DFT results

amorphous Sb33Ge29Se38 | r2SCAN+rVV10 (remark: a learned potential made the glass) | gravimetric density 5.299 g/cm³ | Young's modulus 32.0 GPa | average number of nearest neighbors per atom 2.97 | mean bond length 2.612 angstrom | formation energy per atom -0.0524 eV atom⁻¹
amorphous As24Ge24S44.2Se7.8 | a learned potential | specific mass 3.345 g/cm³ | atomic density (N) 36.14 atoms/nm³ | average number of nearest neighbors per atom 2.714
a-Ta8.6Te23.3O68.1 | r2SCAN+rVV10 (remark: a learned potential made the glass) | gravimetric density 6.103 g/cm³ | Young's modulus 57.8 GPa | ⟨CN_cation⟩ 4.52 | mean bond length 1.960 angstrom | formation energy per atom -1.67 eV atom⁻¹
amorphous Si63Al37 oxynitride with 44% N | r2SCAN+rVV10 (remark: a learned potential made the glass) | gravimetric density 2.859 g/cm³ | Young's modulus 147 GPa | ⟨CN_cation⟩ 4.07 | mean bond length 1.745 angstrom | formation energy per atom -2.11 eV atom⁻¹
amorphous Fe74P21Ga5 | DFT (r2SCAN) (remark: a learned potential made the glass) | gravimetric density 7.124 g/cm³ | average number of nearest neighbors per atom 12.1 | mean bond length 2.571 angstrom | formation energy per atom -0.127 eV atom⁻¹
amorphous Al56Zr25Hf19 oxide | r2SCAN+rVV10 (remark: a learned potential made the glass) | gravimetric density 5.160 g/cm³ | Young's modulus 138 GPa | ⟨CN_cation⟩ 5.34 | mean bond length 1.969 angstrom | formation energy per atom -3.43 eV atom⁻¹
a-Pb14.6Al13.8Hf12.1O59.5 | r2SCAN+rVV10 (remark: a learned potential made the glass) | gravimetric density 7.340 g/cm³ | Young's modulus 75.9 GPa | ⟨CN_cation⟩ 5.09 | mean bond length 2.148 angstrom | formation energy per atom -2.80 eV atom⁻¹
amorphous antimony-tellurium-selenium (10 at.% Sb, 75 at.% Te and 15 at.% Se) | r2SCAN+rVV10 (remark: a learned potential made the glass) | gravimetric density 5.679 g/cm³ | Young's modulus 20.1 GPa | average number of nearest neighbors per atom 2.39 | mean bond length 2.812 angstrom | formation energy per atom 0.0675 eV atom⁻¹
a-Hf24.3Si4.4Ti2.7Al2.4O66.3 | r2SCAN+rVV10 (remark: a learned potential made the glass) | gravimetric density 7.707 g/cm³ | Young's modulus 133 GPa | ⟨CN_cation⟩ 5.87 | mean bond length 2.033 angstrom | formation energy per atom -3.55 eV atom⁻¹
a-La14.9Sc14.9Hf8.4O61.7 | r2SCAN+rVV10 (remark: a learned potential made the glass) | gravimetric density 6.139 g/cm³ | Young's modulus 106 GPa | ⟨CN_cation⟩ 6.20 | mean bond length 2.259 angstrom | formation energy per atom -3.77 eV atom⁻¹
a-Ti19.5Sr16.1Ta2.7O61.8 | r2SCAN+rVV10 (remark: a learned potential made the glass) | gravimetric density 4.458 g/cm³ | Young's modulus 75.9 GPa | ⟨CN_cation⟩ 6.12 | mean bond length 2.259 angstrom | formation energy per atom -3.36 eV atom⁻¹
amorphous Mg50Si50 oxynitride with 40% N | r2SCAN+rVV10 (remark: a learned potential made the glass) | gravimetric density 2.893 g/cm³ | Young's modulus 138 GPa | ⟨CN_cation⟩ 4.34 | mean bond length 1.890 angstrom | formation energy per atom -2.21 eV atom⁻¹
amorphous germanium-arsenic-tellurium (5 at.% Ge, 45 at.% As and 50 at.% Te) | r2SCAN+rVV10 (remark: a learned potential made the glass) | gravimetric density 5.231 g/cm³ | Young's modulus 18.2 GPa | average number of nearest neighbors per atom 2.60 | mean bond length 2.614 angstrom | formation energy per atom 0.103 eV atom⁻¹
amorphous germanium-tellurium-selenium-sulfur (45 at.% Ge, 8 at.% Te, 28 at.% Se and 19 at.% S) | r2SCAN+rVV10 (remark: a learned potential made the glass) | gravimetric density 4.349 g/cm³ | Young's modulus 27.0 GPa | average number of nearest neighbors per atom 2.91 | mean bond length 2.452 angstrom | formation energy per atom -0.134 eV atom⁻¹
amorphous Hf71Nb29 oxide | r2SCAN+rVV10 (remark: a learned potential made the glass) | gravimetric density 8.044 g/cm³ | Young's modulus 139 GPa | ⟨CN_cation⟩ 6.45 | mean bond length 2.082 angstrom | formation energy per atom -3.46 eV atom⁻¹
amorphous niobium-tungsten-molybdenum alloy (50 at.% Nb, 34 at.% W and 16 at.% Mo) | DFT (r2SCAN) (remark: a learned potential made the glass) | gravimetric density 11.84 g/cm³ | average number of nearest neighbors per atom 12.9 | mean bond length 2.954 angstrom | formation energy per atom 0.266 eV atom⁻¹
amorphous indium-germanium-antimony-selenium (20 at.% In, 27 at.% Ge, 23 at.% Sb and 30 at.% Se) | r2SCAN+rVV10 (remark: a learned potential made the glass) | gravimetric density 5.603 g/cm³ | Young's modulus 37.6 GPa | average number of nearest neighbors per atom 3.48 | mean bond length 2.697 angstrom | formation energy per atom -0.140 eV atom⁻¹
glassy TiO₂-La₂O₃-Nb₂O₅ (molar ratio 79.5:12:8.4) | r2SCAN+rVV10 (remark: a learned potential made the glass) | gravimetric density 4.634 g/cm³ | Young's modulus 106 GPa | ⟨CN_cation⟩ 6.02 | mean bond length 2.092 angstrom | formation energy per atom -3.36 eV atom⁻¹
amorphous Hf55Si45 oxynitride with 28% N | r2SCAN+rVV10 (remark: a learned potential made the glass) | gravimetric density 6.604 g/cm³ | Young's modulus 137 GPa | ⟨CN_cation⟩ 5.10 | mean bond length 1.960 angstrom | formation energy per atom -2.76 eV atom⁻¹
amorphous cobalt-iron-boron alloy (69 at.% Co, 15 at.% Fe and 16 at.% B) | DFT (r2SCAN) (remark: a learned potential made the glass) | gravimetric density 8.274 g/cm³ | average number of nearest neighbors per atom 12.2 | mean bond length 2.439 angstrom | formation energy per atom 0.0390 eV atom⁻¹
amorphous germanium-arsenic-selenium-sulfur (24 at.% Ge, 23 at.% As, 25 at.% Se and 28 at.% S) | r2SCAN+rVV10 (remark: a learned potential made the glass) | gravimetric density 3.793 g/cm³ | Young's modulus 19.3 GPa | average number of nearest neighbors per atom 2.69 | mean bond length 2.354 angstrom | formation energy per atom -0.149 eV atom⁻¹
a-Al14.7Si12Y10.9O62.4 | a learned potential | specific mass 3.426 g/cm³ | atomic density (N) 76.37 atoms/nm³ | ⟨CN_cation⟩ 4.883
a-Al21Si15.8O63.2 | r2SCAN+rVV10 (remark: a learned potential made the glass) | gravimetric density 2.696 g/cm³ | Young's modulus 102 GPa | ⟨CN_cation⟩ 4.21 | mean bond length 1.723 angstrom | formation energy per atom -3.07 eV atom⁻¹
amorphous germanium-tellurium-selenium (35 at.% Ge, 34 at.% Te and 31 at.% Se) | r2SCAN+rVV10 (remark: a learned potential made the glass) | gravimetric density 4.969 g/cm³ | Young's modulus 21.9 GPa | average number of nearest neighbors per atom 2.73 | mean bond length 2.536 angstrom | formation energy per atom -0.0598 eV atom⁻¹
a-Nb23.3Ti6.2O70.5 | r2SCAN+rVV10 (remark: a learned potential made the glass) | gravimetric density 4.304 g/cm³ | Young's modulus 74.7 GPa | ⟨CN_cation⟩ 5.63 | mean bond length 1.956 angstrom | formation energy per atom -2.92 eV atom⁻¹
amorphous indium-germanium-tellurium (14 at.% In, 22 at.% Ge and 64 at.% Te) | r2SCAN+rVV10 (remark: a learned potential made the glass) | gravimetric density 5.595 g/cm³ | Young's modulus 24.4 GPa | average number of nearest neighbors per atom 2.95 | mean bond length 2.773 angstrom | formation energy per atom -0.0731 eV atom⁻¹
a-In23.9Ge8.6Sn4.9O62.7 | r2SCAN+rVV10 (remark: a learned potential made the glass) | gravimetric density 6.278 g/cm³ | Young's modulus 104 GPa | ⟨CN_cation⟩ 5.42 | mean bond length 2.077 angstrom | formation energy per atom -1.78 eV atom⁻¹
a-Bi20.8La14.9Ti3.5O60.7 | r2SCAN+rVV10 (remark: a learned potential made the glass) | gravimetric density 7.185 g/cm³ | Young's modulus 49.7 GPa | ⟨CN_cation⟩ 5.47 | mean bond length 2.322 angstrom | formation energy per atom -2.42 eV atom⁻¹
a-Si26.7Ba7.6Y3.8O51.9N9.9 | r2SCAN+rVV10 (remark: a learned potential made the glass) | gravimetric density 3.562 g/cm³ | Young's modulus 77.7 GPa | ⟨CN_cation⟩ 4.95 | mean bond length 2.107 angstrom | formation energy per atom -2.83 eV atom⁻¹
amorphous Co72P19B9 | DFT (r2SCAN) (remark: a learned potential made the glass) | gravimetric density 7.858 g/cm³ | average number of nearest neighbors per atom 11.6 | mean bond length 2.428 angstrom | formation energy per atom -0.120 eV atom⁻¹
a-Hf31.4Y2.4O66.3 | r2SCAN+rVV10 (remark: a learned potential made the glass) | gravimetric density 9.312 g/cm³ | Young's modulus 150 GPa | ⟨CN_cation⟩ 6.53 | mean bond length 2.125 angstrom | formation energy per atom -3.75 eV atom⁻¹
amorphous Zn52Al25Ge15In8 oxide | r2SCAN+rVV10 (remark: a learned potential made the glass) | gravimetric density 4.799 g/cm³ | Young's modulus 96.3 GPa | ⟨CN_cation⟩ 4.40 | mean bond length 1.924 angstrom | formation energy per atom -2.06 eV atom⁻¹